| crystal | symmetry | method | remark | net moment [μB/atom] |
|---|---|---|---|---|
| EuYbMg₄Bi₄ | No. 12 | DFT-PBEsol | 4f moments left out | 0.70 |
| Gd2PdGa8Al4 | P4/nbm | PBE+U | - | 0.00 |